Calculated properties

With r²SCAN + SOC, we obtain for orthorhombic HgCd2Te2Se (space group Cmc21) a spin splitting of the valence band of 5 meV, a linear-in-k valence-band spin-splitting parameter of 0.44 eV Å, a spin splitting of the conduction band of 7 meV and a conduction-band spin-splitting coefficient α of 0.65 eV Å.